First-principles data

At the r2SCAN+rVV10 with HSE06 band edges level, Pb on Mo's site in 2H-MoS2 (P63/mmc) (remark: spin-orbit coupling matters here, and is left out) shows a transition level above valence band (0/-1) of 0.46 eV, a transition level below conduction band (0/-1) of 1.02 eV, a transition level above valence band (-1/-2) of 0.96 eV and a transition level below conduction band (-1/-2) of 0.52 eV.

At the DD-r2SCAN level, a S atom occupying an O lattice site in m-zirconium dioxide (O site with 3 Zr ligands, mean bond length 2.09 Å, net spin moment 1 μB when the charge is +1 and 0 μB when it is 0) (remark: it has rearranged away from the named sites; one charge is never the lowest (negative U)) shows a transition level above valence band (+1/0) of 1.94 eV and a transition level below conduction band (+1/0) of 4.07 eV.

At the DD-r2SCAN level, F on O's site next to a vacancy of Mg in MgO (Fm-3m) (in its lowest form at each charge) (remark: not checked against measurements) shows a transition level above valence band (0/-1) of 1.87 eV, a pressure coefficient of the transition level's height above the valence band (0/-1) of 3 meV/GPa and a pressure coefficient of the transition level's depth below the conduction band (0/-1) of 62 meV/GPa.

According to r2SCAN with HSE06 band edges, interstitial As in 3C-SiC (F-43m) (remark: a lower state may be missing; an unsure finite-size correction; the guest may have taken a host atom's site) has a transition level above valence band (+5/+2) of 0.75 eV and a transition level below conduction band (+5/+2) of 1.47 eV.

According to HSE06 on r2SCAN geometries, an Ru atom inserted into amorphous Si4O5N2 (average of the lowest-energy sites of the cells) (remark: not checked against measurements; a learned potential made the glass) has a transition level above valence band (+2/+1) of 0.97 eV, a transition level above valence band (+1/0) of 2.47 eV and a transition level above valence band (0/-1) of 3.56 eV.

At the r2SCAN level, O_i in a-In-Zn-O (In:Zn = 1:5) (at a site where it rests at charge 0 as a peroxide ion, with O bonded to In at 2.19 Å, Zn at 2.32 Å, and O bonded to Zn at 1.99 Å, Zn at 2.02 Å, In at 2.34 Å) (remark: a learned potential made the glass; not checked against measurements, and a related check on crystals missed; one site in one model; includes a lasting rearrangement of the glass) shows a transition level above valence band (0/-2) of 0.10 eV.

According to HSE06, Y on Hf's site in monoclinic HfO2 (P21/c) (net spin 1 μB at charge 0 and 0 μB at charge -1) (remark: the same atoms are lower as another defect; the host itself traps this carrier about as well) has a transition level above valence band (0/-1) of 0.49 eV and a transition level below conduction band (0/-1) of 5.23 eV.

At the HSE06 level, a complex of a Si atom occupying a Hf lattice site and a missing O atom in monoclinic HfZrO4 (HZO) (Pc, No. 7) (atomically ordered alloy, global-minimum geometry for each charge state q) (remark: not checked against measurements) shows a transition level above valence band (0/-1) of 4.76 eV, a pressure coefficient of the transition level's height above the valence band (0/-1) of -14 meV/GPa and a pressure coefficient of the transition level's depth below the conduction band (0/-1) of 25 meV/GPa.

At the HSE06 level, a Si interstitial in GaP (gallium(III) phosphide) (remark: a lower state may be missing; the guest may have taken a host atom's site; this method missed its lab check) shows a transition level above valence band (+2/0) of 1.21 eV and a transition level below conduction band (+2/0) of 1.05 eV.

At the r2SCAN+rVV10 with HSE06 band edges level, a C interstitial in hexagonal cadmium selenide (remark: a lower state may be missing; spin-orbit coupling matters here, and is left out; a charge may not be stable) shows a transition level above valence band (+3/+2) of 0.14 eV, a transition level below conduction band (+3/+2) of 1.44 eV, a transition level above valence band (+2/+1) of 0.32 eV and a transition level below conduction band (+2/+1) of 1.26 eV.

According to DD-r2SCAN, a K atom occupying an Al lattice site in AlN (aluminum nitride) (ground-state configuration in each charge state) (remark: not checked against measurements) has a transition level above valence band (-1/-2) of 2.79 eV, a pressure coefficient of the transition level's height above the valence band (-1/-2) of 8 meV/GPa and a pressure coefficient of the transition level's depth below the conduction band (-1/-2) of 36 meV/GPa.

At the r2SCAN level, a complex of a vacancy and a vacancy in Si (silicon) (total spin moment of 0 μB in the 0 charge state and 1 μB in the -1 charge state) (remark: may be a broken-symmetry spin state; the spin is unsure; this method missed its lab check) shows a transition level above valence band (0/-1) of 0.50 eV and a transition level below conduction band (0/-1) of 0.28 eV.

According to r2SCAN, the N dopant at the O site of amorphous Ga-Zn-O with cation ratio Ga:Zn = 1:2 (4-fold O site, pre-defect Zn–O distances 1.95/1.97/2.00/2.02 Å) (remark: a learned potential made the glass; not checked against measurements, and a related check on crystals missed; one site in one model) has a transition level above valence band (+1/-1) of 0.74 eV.

According to G0W0 from r2SCAN + r2SCAN relaxation energies, a P atom occupying a F lattice site in sellaite (magnesium fluoride) (remark: the host's gap may be too narrow; not converged with the cell's size; not checked against measurements) has a transition level above valence band (-1/-2) of 9.86 eV.

At the r2SCAN+rVV10 with HSE06 band edges level, a Ru interstitial in AlSb (aluminum antimonide) (remark: a lower state may be missing; spin-orbit coupling matters here, and is left out; less sure for a partly filled d or f shell) shows a transition level above valence band (+1/0) of 0.41 eV and a transition level below conduction band (+1/0) of 1.35 eV.

According to r2SCAN with HSE06 band edges + a polaron self-interaction correction, Na on Ga's site in α-Ga2O3 (R-3c) (remark: the host's gap may be too narrow; the carriers probably lie mostly on the host's atoms) has a transition level above valence band (-1/-2) of 1.74 eV and a transition level below conduction band (-1/-2) of 2.90 eV.

According to dielectric-dependent range-separated hybrid r2SCAN, H_ad on free-standing ML GaS (remark: the same atoms are lower as another defect; such values missed their lab check) has a transition level above valence band (+1/-1) of 2.62 eV, a transition level below conduction band (+1/-1) of 1.67 eV and a transition level relative to the vacuum level (+1/-1) of -4.71 eV.

According to r2SCAN, a P atom occupying an Al lattice site in α-aluminum oxide (R-3c, No. 167) (total spin moment of 1 μB in the -1 charge state and 0 μB in the -2 charge state) (remark: this method missed its lab check) has a transition level above valence band (-1/-2) of 5.45 eV and a transition level below conduction band (-1/-2) of 1.70 eV.

According to HISS, a missing Ga atom in monoclinic InGaZnO4 (IGZO) (P2/m, No. 10) (no cation disorder, net spin moment 0 μB in charge state -1 and 1 μB in charge state -2, charge state -1 being a metastable configuration) (remark: one charge is never the lowest (negative U); the same atoms are lower as another defect; a lower electronic state was found; one charge would lose its carrier to a band; this method missed its lab check) has a transition level above valence band (-1/-2) of -0.32 eV and a transition level below conduction band (-1/-2) of 4.36 eV.

According to HSE06, a F atom occupying an O lattice site in B-niobium(V) oxide (C2/c, No. 15) (Wyckoff position 8f, coordinated by 2 Nb at 1.94 Å on average) (remark: the host's gap is unsure; this method missed its lab check) has a transition level above valence band (+1/0) of 3.80 eV and a transition level below conduction band (+1/0) of 0.37 eV.

At the DD-RSH-CAM + a hydrogenic model with r2SCAN's band mass level, a La atom occupying a Cd lattice site in wurtzite cadmium sulphide (P6_3mc, No. 186) (remark: less sure for a partly filled d or f shell; this method missed its lab check) shows a transition level above valence band (+1/0) of 2.78 eV and a transition level below conduction band (+1/0) of 0.03 eV.

According to HSE06, a Re atom occupying a Si lattice site in β-silicon nitride (net magnetization 0 μB (q = -1), 1 μB (q = -2), metastable geometry for q = -1) (remark: one charge is never the lowest (negative U)) has a transition level above valence band (-1/-2) of 2.62 eV and a transition level below conduction band (-1/-2) of 3.15 eV.

According to DD-RSH-CAM, a S atom occupying an O lattice site in sinoite (disilicon dinitride oxide) (remark: the carriers may be the host's own; a charge may not be stable; the host's gap may be too wide) has a transition level above valence band (+2/+1) of 0.73 eV and a transition level below conduction band (+2/+1) of 7.38 eV.

At the HSE06 + a hydrogenic model with r2SCAN's band mass level, a S atom occupying an As lattice site in GaAs (gallium(III) arsenide) (remark: spin-orbit coupling matters here, and is left out; this method missed its lab check) shows a transition level above valence band (+1/0) of 1.36 eV and a transition level below conduction band (+1/0) of 0.00 eV. In experiments on GaAs (F-43m), the defect level below the conduction band is 5.87 meV (for S, donor) and the defect level below the conduction band is 5.87 meV (for S, shallow donor).

According to HSE06, interstitial C in zinc-blende BP (F-43m) (remark: a lower state may be missing; this method missed its lab check) has a transition level above valence band (+1/0) of 0.94 eV, a transition level below conduction band (+1/0) of 1.02 eV, a transition level above valence band (0/-1) of 1.64 eV and a transition level below conduction band (0/-1) of 0.32 eV.

According to HSE06 on r2SCAN geometries, an Ru-atom interstitial in amorphous SiCN:H film material with hydrogen concentration of 21 at.% (average of the lowest-energy sites of the cells) (remark: not checked against measurements; the glass is a bond-switching model; the guest binds to a flaw of the glass in some cells; an electronic state is unsure; charge or spin leaves the guest in some cells; inside a band) has a transition level above valence band (+4/+3) of -0.91 eV.

At the DD-RSH-CAM + a hydrogenic model with r2SCAN's band mass level, a Hf atom occupying a Zn lattice site in ZnO (zinc(II) oxide) (remark: spin-orbit coupling matters here, and is left out; less sure for a partly filled d or f shell; the host's gap may be too wide) shows a transition level above valence band (+2/+1) of 3.81 eV, a transition level below conduction band (+2/+1) of 0.13 eV, a transition level above valence band (+1/0) of 3.91 eV and a transition level below conduction band (+1/0) of 0.03 eV.

At the HSE06 level, P on Se's site in 2H-MoSe2 (P63/mmc) (remark: may be too deep; not checked against measurements) shows a transition level above valence band (0/-1) of 0.25 eV and a transition level below conduction band (0/-1) of 1.16 eV.

At the r2SCAN+rVV10 + spin-orbit coupling level, Sb replacing one Sn atom in isolated 1L puckered SnS (remark: one charge is never the lowest in HSE06 (negative U); such values missed their lab check) shows a transition level above valence band (+1/0) of 1.31 eV, a transition level below conduction band (+1/0) of 0.48 eV, a transition level relative to the vacuum level (+1/0) of -3.65 eV, a transition level above valence band (0/-1) of 1.19 eV, a transition level below conduction band (0/-1) of 0.59 eV and a transition level relative to the vacuum level (0/-1) of -3.77 eV.

According to r2SCAN+rVV10 + spin-orbit coupling, substitutional Cd on the B site (Cd_B) in freestanding monolayer h-BN (remark: the electrons may not be bound; such values missed their lab check) has a transition level above valence band (-1/-2) of 5.88 eV and a transition level relative to the vacuum level (-1/-2) of -0.16 eV.

According to r2SCAN with HSE06 band edges + a polaron self-interaction correction, Al on Si's site in ZrSiO4 (I41/amd) (remark: the host's gap may be too narrow; this method missed its lab check) has a transition level above valence band (0/-1) of 1.02 eV and a transition level below conduction band (0/-1) of 5.42 eV.

At the r2SCAN+rVV10 with HSE06 band edges level, B on Te's site in 2H-MoTe2 (P63/mmc) shows a transition level above valence band (0/-1) of 0.44 eV and a transition level below conduction band (0/-1) of 0.75 eV.